DFT results

crystal & system & functional & remark & result \\
\hline
PSG with a 1:8 P:Si atomic ratio (modeled as Si32P4O74) & reaction Si-O + NH3 → Si-NH2 + H-O of one molecule with one Si-O bond, at one 1.63 Å bond picked for a low transition state and for a low product, with the attacked Si bonded to 4 O, and the leaving O to 1 P and 1 Si at an angle of 155° to the bond, at the transition state & r2SCAN+rVV10 & the glass is a bond-switching model; a higher saddle may lie on the way & net charge on the attacked Si by Bader partitioning 3.23 e; leaving O Bader charge -1.45 e; atoms-in-molecules (AIM) net charge of the molecule's nitrogen -1.64 e; Bader charge on the transferred H atom 0.65 e \\
vitreous Si2N2O & reaction Si-N + H2O → Si-OH + H-N of one molecule with one Si-N bond, at the saddle point for one 1.88 Å bond chosen for a low-lying saddle, Si under attack bound to 4 N, departing N bound to 3 Si at 89° and 156° from the bond & r2SCAN+rVV10 & a learned potential made the glass; other bonds change too & net charge on the attacked Si by Bader partitioning 3.09 e; leaving N Bader charge -2.23 e; atoms-in-molecules (AIM) net charge of the molecule's oxygen -1.46 e; Bader charge on the transferred H atom 0.67 e \\
hydrogenated amorphous silicon carbonitride (SiCN:H) with 39% H (modelled as Si36N22C28H54) & reaction Si-H + H2S → Si-SH + H2 of one molecule with one Si-H bond, at one 1.49 Å bond picked as typical, with the attacked Si bonded to H at 1.49, N at 1.73, N at 1.78 and C at 1.95 Å, and the leaving H to 1 Si, before the molecule comes & r2SCAN+rVV10 & the glass is a bond-switching model & net charge on the attacked Si by Bader partitioning 2.88 e; leaving H Bader charge -0.68 e \\
amorphous Si4O5N2 & reaction Si-N + HF → Si-F + H-N of one molecule with one Si-N bond, at one 1.62 Å bond picked for a low transition state, with the attacked Si bonded to 3 N and 1 O, and the leaving N to 2 Si at an angle of 142° to the bond, at the transition state & r2SCAN+rVV10 & a learned potential made the glass; the highest of 3 saddles; the attacked bond doesn't fully break; a higher saddle may lie on the way & net charge on the attacked Si by Bader partitioning 3.10 e; leaving N Bader charge -2.14 e; atoms-in-molecules (AIM) net charge of the molecule's fluorine -0.80 e; Bader charge on the transferred H atom 0.60 e \\
F-doped silicon oxide (SiOF) with 7 at.% F (amorphous Si36F8O68 model) & reaction Si-O + HCl → Si-Cl + H-O of one molecule with one Si-O bond, molecule alongside, prior to cleavage of one 1.62 Å bond chosen for its low-lying saddle point, between the attacked Si (bonded to 4 O) and the leaving O (bonded to 2 Si, angle at O 131°) & r2SCAN+rVV10 & the glass is a bond-switching model & net charge on the attacked Si by Bader partitioning 3.28 e; leaving O Bader charge -1.62 e; atoms-in-molecules (AIM) net charge of the molecule's chlorine -0.37 e; Bader charge on the transferred H atom 0.37 e \\
hydrogenated amorphous silicon carbonitride (SiCN:H) with 21% H (modelled as Si46N32C26H28) & reaction Si-H + HF → Si-F + H2 of one molecule with one Si-H bond, at one 1.49 Å bond picked as typical, with the attacked Si bonded to H at 1.49, N at 1.81, C at 1.94 and C at 2.13 Å, and the leaving H to 1 Si, at the transition state & r2SCAN+rVV10 & the glass is a bond-switching model & net charge on the attacked Si by Bader partitioning 2.63 e; leaving H Bader charge -0.48 e; atoms-in-molecules (AIM) net charge of the molecule's fluorine -0.76 e; Bader charge on the transferred H atom 0.43 e \\
amorphous SiOC (9 at.% C, no H, modeled as Si42C10O64) & reaction Si-C + HF → Si-F + H-C of one molecule with one Si-C bond, at one 1.89 Å bond picked as typical, with the attacked Si bonded to 2 O and 2 C, and the leaving C to 4 Si at angles of 82°, 112° and 120° to the bond, before the molecule comes & r2SCAN+rVV10 & the glass is a bond-switching model & net charge on the attacked Si by Bader partitioning 3.03 e; leaving C Bader charge -2.74 e \\
organosilicate glass (SiCOH) with one methyl group to each Si (modelled as Si22C22O33H66) & reaction Si-O + HF → Si-F + H-O of one molecule with one Si-O bond, at one 1.62 Å bond picked as typical, with the attacked Si bonded to 3 O and 1 C, and the leaving O to 2 Si at an angle of 150° to the bond, at the transition state & r2SCAN+rVV10 & the glass is a bond-switching model & net charge on the attacked Si by Bader partitioning 3.15 e; leaving O Bader charge -1.56 e; atoms-in-molecules (AIM) net charge of the molecule's fluorine -0.83 e; Bader charge on the transferred H atom 0.69 e \\
hydrogenated amorphous silicon-carbon alloy (a-SiC:H) with 42 at.% H (model composition Si40C44H60) & reaction Si-C + H2O → Si-OH + H-C of one molecule with one Si-C bond, at one 1.92 Å bond picked for a low transition state, with the attacked Si bonded to 1 H and 3 C, and the leaving C to 4 Si at angles of 82°, 110° and 130° to the bond, at the transition state & r2SCAN+rVV10 & the glass is a bond-switching model & net charge on the attacked Si by Bader partitioning 2.77 e; leaving C Bader charge -2.56 e; atoms-in-molecules (AIM) net charge of the molecule's oxygen -1.43 e; Bader charge on the transferred H atom 0.69 e \\
hydrogenated silicon nitride glass (SiN:H, H atomic fraction 20%) represented by Si44N62H26 & reaction Si-N + NH3 → Si-NH2 + H-N of one molecule with one Si-N bond, at one 1.79 Å bond picked for a low transition state and for a low product, with the attacked Si bonded to 1 H and 3 N, and the leaving N to 1 H and 2 Si at angles of 109° and 136° to the bond, before the molecule comes & r2SCAN+rVV10 & the glass is a bond-switching model & net charge on the attacked Si by Bader partitioning 3.00 e; leaving N Bader charge -1.95 e \\
amorphous SiO2 network averaging 1/6 OH group per Si atom (model stoichiometry Si36O75H6) & reaction Si-OH + H2O → Si-OH + H2O of one molecule with one Si-OH bond, at one 1.62 Å bond picked as typical, with the attacked Si bonded to 4 O, and the leaving O to 1 H and 1 Si at an angle of 118° to the bond, at the transition state & r2SCAN+rVV10 & the glass is a bond-switching model; the highest of 2 saddles & net charge on the attacked Si by Bader partitioning 3.26 e; leaving O Bader charge -1.43 e; atoms-in-molecules (AIM) net charge of the molecule's oxygen -1.36 e; Bader charge on the transferred H atom 0.67 e \\
amorphous Si40O40N18C10H14 cell representing SiOCN with 11 at.% H & reaction Si-C + H2 → Si-H + H-C of one molecule with one Si-C bond, at one 1.98 Å bond picked for a low transition state, with the attacked Si bonded to 2 O, 1 N and 1 C, and the leaving C to 2 H and 2 Si at angles of 97°, 109° and 140° to the bond, at the transition state & r2SCAN+rVV10 & the glass is a bond-switching model; other bonds change too & net charge on the attacked Si by Bader partitioning 3.11 e; leaving C Bader charge -1.09 e; net atomic charge of the molecule's attacking H from Bader analysis -0.36 e; Bader charge on the transferred H atom 0.03 e \\
vitreous Hf2Si2O5N2 & reaction Si-O + HF → Si-F + H-O of one molecule with one Si-O bond, at one 1.68 Å bond picked as typical, with the attacked Si bonded to 2 O and 2 N, and the leaving O to 1 Si and 2 Hf at angles of 92° and 127° to the bond, with the molecule beside it, before it reacts & r2SCAN+rVV10 & a learned potential made the glass & net charge on the attacked Si by Bader partitioning 3.15 e; leaving O Bader charge -1.49 e; atoms-in-molecules (AIM) net charge of the molecule's fluorine -0.82 e; Bader charge on the transferred H atom 0.73 e \\
amorphous Si40O70 cell representing SiOₓ at x = 1.75 & reaction Si-Si + H2O → Si-OH + H-Si of one molecule with one Si-Si bond, at one 2.29 Å bond picked for a low transition state and as typical, with the attacked Si bonded to 3 O and 1 Si, and the leaving Si to 3 O and 1 Si at angles of 100°, 109° and 120° to the bond, in the product & r2SCAN+rVV10 & the glass is a bond-switching model & net charge on the attacked Si by Bader partitioning 3.25 e; leaving Si Bader charge 3.14 e; atoms-in-molecules (AIM) net charge of the molecule's oxygen -1.46 e; Bader charge on the transferred H atom -0.69 e \\
Si27C18O45H54 model of organosilicate glass (SiCOH) with a methyl-to-silicon ratio of 2:3 & reaction Si-CH3 + H2 → Si-H + CH4 of one molecule with one Si-CH3 bond, pre-reaction complex at one representative 1.83 Å Si–C bond, attacked Si coordinated by 3 O and 1 C, leaving C by 3 H and 1 Si at 109°, 111° and 112° to that bond & r2SCAN+rVV10 & the glass is a bond-switching model & net charge on the attacked Si by Bader partitioning 3.16 e; leaving C Bader charge -0.78 e; net atomic charge of the molecule's attacking H from Bader analysis -0.02 e; Bader charge on the transferred H atom 0.02 e \\
amorphous Si28B24N54C8H10 cell representing SiBCN with 8 at.% H & reaction Si-C + H2O → Si-OH + H-C of one molecule with one Si-C bond, at one 2.01 Å bond picked as typical, with the attacked Si bonded to 2 N and 2 C, and the leaving C to 4 Si at angles of 91°, 115° and 117° to the bond, before the molecule comes & r2SCAN+rVV10 & the glass is a bond-switching model & net charge on the attacked Si by Bader partitioning 2.88 e; leaving C Bader charge -2.67 e \\
amorphous Si44O66 cell representing SiOₓ at x = 1.5 & reaction Si-O + H2O → Si-OH + H-O of one molecule with one Si-O bond, at one 1.64 Å bond picked for a low transition state, with the attacked Si bonded to 3 O and 1 Si, and the leaving O to 2 Si at an angle of 141° to the bond, before the molecule comes & r2SCAN+rVV10 & the glass is a bond-switching model & net charge on the attacked Si by Bader partitioning 2.45 e; leaving O Bader charge -1.63 e \\
OSG (SiCOH) with a Si-CH2-Si to Si-O-Si ratio of 1:3 (Si32C16O48H32 cell) & reaction Si-C + HCl → Si-Cl + H-C of one molecule with one Si-C bond, pre-reaction complex at one representative 1.85 Å Si–C bond, attacked Si coordinated by 2 O and 2 C, leaving C by 2 H and 2 Si at 110°, 110° and 111° to that bond & r2SCAN+rVV10 & the glass is a bond-switching model & net charge on the attacked Si by Bader partitioning 3.03 e; leaving C Bader charge -1.48 e; atoms-in-molecules (AIM) net charge of the molecule's chlorine -0.34 e; Bader charge on the transferred H atom 0.33 e \\
vitreous Zn2SiO4 & reaction Si-O + H2O → Si-OH + H-O of one molecule with one Si-O bond, at one 1.66 Å bond picked as typical, with the attacked Si bonded to 4 O, and the leaving O to 2 Si and 1 Zn at angles of 120° and 121° to the bond, in the product & r2SCAN+rVV10 & a learned potential made the glass; other bonds change too & net charge on the attacked Si by Bader partitioning 3.23 e; leaving O Bader charge -1.46 e; atoms-in-molecules (AIM) net charge of the molecule's oxygen -1.49 e; Bader charge on the transferred H atom 0.66 e \\
bond-switch-generated a-SiO2 of normal density & reaction Si-O + HF → Si-F + H-O of one molecule with one Si-O bond, product state for one 1.62 Å Si–O bond chosen for a low-energy transition state, attacked Si bonded to 4 O, leaving O bonded to 2 Si with a bond angle of 122° & r2SCAN+rVV10 & the glass is a bond-switching model; the attacked bond doesn't fully break & net charge on the attacked Si by Bader partitioning 3.28 e; leaving O Bader charge -1.53 e; atoms-in-molecules (AIM) net charge of the molecule's fluorine -0.86 e; Bader charge on the transferred H atom 0.71 e \\
BPSG with an atomic ratio B:P:Si = 3:2:14 (modeled as Si28B6P4O75) & reaction Si-O + H2 → Si-H + H-O of one molecule with one Si-O bond, at the TS for cleavage of one typical Si–O bond (length 1.61 Å, Si–O–Si angle 137°, Si center bound to 4 O, departing O to 2 Si) & r2SCAN+rVV10 & the glass is a bond-switching model & net charge on the attacked Si by Bader partitioning 3.21 e; leaving O Bader charge -1.55 e; net atomic charge of the molecule's attacking H from Bader analysis -0.62 e; Bader charge on the transferred H atom 0.61 e \\
amorphous Al2SiO5 & reaction Si-O + HF → Si-F + H-O of one molecule with one Si-O bond, at one 1.57 Å bond picked for a low transition state, with the attacked Si bonded to 4 O, and the leaving O to 1 Si and 1 Al at an angle of 121° to the bond, with the molecule beside it, before it reacts & r2SCAN+rVV10 & a learned potential made the glass; other bonds change too & net charge on the attacked Si by Bader partitioning 3.25 e; leaving O Bader charge -1.59 e; atoms-in-molecules (AIM) net charge of the molecule's fluorine -0.81 e; Bader charge on the transferred H atom 0.73 e \\
vitreous La2Si2O7 & reaction Si-O + H2O → Si-OH + H-O of one molecule with one Si-O bond, at one 1.61 Å bond picked for a low transition state, with the attacked Si bonded to 4 O, and the leaving O to 1 Si and 2 La at angles of 115° and 144° to the bond, with the molecule beside it, before it reacts & r2SCAN+rVV10 & a learned potential made the glass; other bonds change too & net charge on the attacked Si by Bader partitioning 3.21 e; leaving O Bader charge -1.53 e; atoms-in-molecules (AIM) net charge of the molecule's oxygen -1.32 e; Bader charge on the transferred H atom 0.65 e \\